First-principles data

## SiO2(101) (α-cristobalite, 4.9 single silanols/nm²), band of the bend of OH bonded to Si (mixed with the Si-O stretch of OH bonded to Si; motion of the slab's own bonds; 2 modes per cell) at the reacting site before the step O-H* + Mo(NMe2)4 → O-Mo(NMe2)3* + HNMe2, supercell cross-section 1.6 nm²
GGA-PBEsol results
remark: not checked against measurements
infrared intensity (per cell, field normal to the surface): 17 km/mol